r2SCAN, for the best-conducting or the mean polarisation gives intermetallic Lu₃Pd₄ in R3̄ (wavelength: 633, thickness: 10) (remark: above a zero of ε1 at 2.38 eV that is too damped to count) an E_pl of the lowest plasmon mode (best-conducting or average polarization) of 11.71 eV.
r2SCAN, for the best-conducting or the mean polarisation gives iron cobalt silicide (Fe₃Co₃Si₂) in R3m an E_pl of the lowest plasmon mode (best-conducting or average polarization) of 1.10 eV.
r2SCAN, for the best-conducting or the mean polarisation gives α-titanium carbosilicide (remark: above a zero of ε1 at 0.80 eV that is too damped to count) an E_pl of the lowest plasmon mode (best-conducting or average polarization) of 18.18 eV.
r2SCAN, for the best-conducting or the mean polarisation predicts that uranium nickel germanide (U₂NiGe₂) in C2/m has an E_pl of the lowest plasmon mode (best-conducting or average polarization) of 15.37 eV.
r2SCAN, for the best-conducting or the mean polarisation gives intermetallic CaScBi in I4/mmm (remark: above a zero of ε1 at 0.72 eV that is too damped to count) an E_pl of the lowest plasmon mode (best-conducting or average polarization) of 12.61 eV.
r2SCAN+rVV10, for the best-conducting or the mean polarisation predicts that Sc₄GeS₂ in R3̄m (remark: above a zero of ε1 at 0.74 eV that is too damped to count) has an E_pl of the lowest plasmon mode (best-conducting or average polarization) of 17.15 eV.
r2SCAN, for the best-conducting or the mean polarisation predicts that chromium rhodium nitride (Cr₃RhN) in Pm3̄m (remark: above a zero of ε1 at 1.04 eV that is too damped to count) has an E_pl of the lowest plasmon mode (best-conducting or average polarization) of 11.23 eV.
r2SCAN, for the best-conducting or the mean polarisation predicts that intermetallic LaMg₄Zn₂ in Cmmm has an E_pl of the lowest plasmon mode (best-conducting or average polarization) of 11.50 eV.
r2SCAN+rVV10, for the best-conducting or the mean polarisation gives intermetallic YScZn in P4/nmm (remark: above a zero of ε1 at 0.51 eV that is too damped to count) an E_pl of the lowest plasmon mode (best-conducting or average polarization) of 12.84 eV.
r2SCAN, for the best-conducting or the mean polarisation gives lithium strontium niobium oxide (Li₂Sr₃Nb₄O₁₃) in I4/mmm an E_pl of the lowest plasmon mode (best-conducting or average polarization) of 1.78 eV.
r2SCAN, for the best-conducting or the mean polarisation predicts that intermetallic Y₂AgAl₃ in Cm (remark: above a zero of ε1 at 0.86 eV that is too damped to count) has an E_pl of the lowest plasmon mode (best-conducting or average polarization) of 13.21 eV.
r2SCAN, for the best-conducting or the mean polarisation gives intermetallic MnCo₈ in I4/mmm an E_pl of the lowest plasmon mode (best-conducting or average polarization) of 12.00 eV.
r2SCAN, for the best-conducting or the mean polarisation gives ScCo3C in Pm-3m (remark: above a zero of ε1 at 0.90 eV that is too damped to count) an E_pl of the lowest plasmon mode (best-conducting or average polarization) of 15.89 eV.
r2SCAN, for the best-conducting or the mean polarisation predicts that Ti₄SiC₂ in Cmcm (remark: above a zero of ε1 at 1.43 eV that is too damped to count) has an E_pl of the lowest plasmon mode (best-conducting or average polarization) of 20.17 eV.
r2SCAN, for the best-conducting or the mean polarisation predicts that holmium nickel antimonide (HoNiSb₂) in P4/nmm (remark: above a zero of ε1 at 2.19 eV that is too damped to count) has an E_pl of the lowest plasmon mode (best-conducting or average polarization) of 16.35 eV.
r2SCAN, for the best-conducting or the mean polarisation gives zirconium iron telluride (Zr₆FeTe₂) in P6̄2m (remark: above a zero of ε1 at 0.90 eV that is too damped to count) an E_pl of the lowest plasmon mode (best-conducting or average polarization) of 17.77 eV.
r2SCAN, for the best-conducting or the mean polarisation gives TmZnSn2 in P4/nmm (remark: above a zero of ε1 at 1.57 eV that is too damped to count) an E_pl of the lowest plasmon mode (best-conducting or average polarization) of 14.21 eV.
r2SCAN+rVV10, for the best-conducting or the mean polarisation gives intermetallic Ti₃W₂ in P4₂/mnm (remark: above a zero of ε1 at 0.74 eV that is too damped to count) an E_pl of the lowest plasmon mode (best-conducting or average polarization) of 21.51 eV.
r2SCAN+rVV10, for the best-conducting or the mean polarisation predicts that Nd3InC in Pm-3m (remark: above a zero of ε1 at 0.30 eV that is too damped to count) has an E_pl of the lowest plasmon mode (best-conducting or average polarization) of 7.36 eV.
r2SCAN+rVV10, for the best-conducting or the mean polarisation predicts that Sc₃AsTe in P2₁/m (remark: above a zero of ε1 at 1.45 eV that is too damped to count) has an E_pl of the lowest plasmon mode (best-conducting or average polarization) of 16.54 eV.
r2SCAN, for the best-conducting or the mean polarisation gives hafnium zirconium gold carbide (Hf₂Zr₂AuC₃) in P6₃/mmc (remark: above a zero of ε1 at 0.91 eV that is too damped to count) an E_pl of the lowest plasmon mode (best-conducting or average polarization) of 15.76 eV.
r2SCAN, for the best-conducting or the mean polarisation predicts that intermetallic ScAg₂In₄ in P4/mmm has an E_pl of the lowest plasmon mode (best-conducting or average polarization) of 11.68 eV.
r2SCAN, for the best-conducting or the mean polarisation gives Li2Cu3 in I4/mmm an E_pl of the lowest plasmon mode (best-conducting or average polarization) of 10.09 eV.
r2SCAN, for the best-conducting or the mean polarisation predicts that HfTi3 in P63/mmc (remark: above a zero of ε1 at 0.51 eV that is too damped to count) has an E_pl of the lowest plasmon mode (best-conducting or average polarization) of 9.53 eV.
r2SCAN+rVV10, for the best-conducting or the mean polarisation predicts that Tc2N in P63/mmc (remark: above a zero of ε1 at 0.89 eV that is too damped to count) has an E_pl of the lowest plasmon mode (best-conducting or average polarization) of 12.30 eV.
r2SCAN, for the best-conducting or the mean polarisation gives YScSe2 in R3m (remark: above a zero of ε1 at 0.23 eV that is too damped to count) an E_pl of the lowest plasmon mode (best-conducting or average polarization) of 17.61 eV.
r2SCAN, for the best-conducting or the mean polarisation gives titanium germanide (Ti₅Ge₃) in P6₃/mcm (remark: above a zero of ε1 at 0.97 eV that is too damped to count) an E_pl of the lowest plasmon mode (best-conducting or average polarization) of 18.46 eV.
r2SCAN, for the best-conducting or the mean polarisation gives yttrium germanide (Y₃Ge₄) in Cmcm (remark: above a zero of ε1 at 0.68 eV that is too damped to count) an E_pl of the lowest plasmon mode (best-conducting or average polarization) of 15.61 eV.
r2SCAN, for the best-conducting or the mean polarisation predicts that indium sulfide (In₈S) in I4/mmm has an E_pl of the lowest plasmon mode (best-conducting or average polarization) of 11.73 eV.
r2SCAN, for the best-conducting or the mean polarisation predicts that Hf5C4N in Immm (remark: above a zero of ε1 at 1.21 eV that is too damped to count) has an E_pl of the lowest plasmon mode (best-conducting or average polarization) of 21.67 eV.
r2SCAN, for the best-conducting or the mean polarisation predicts that hafnium zirconium carbide (HfZr₄C₄) in C2/m (remark: above a zero of ε1 at 1.37 eV that is too damped to count) has an E_pl of the lowest plasmon mode (best-conducting or average polarization) of 16.53 eV.
r2SCAN, for the best-conducting or the mean polarisation predicts that Sc6MgNi2 in Immm (remark: above a zero of ε1 at 1.92 eV that is too damped to count) has an E_pl of the lowest plasmon mode (best-conducting or average polarization) of 12.76 eV.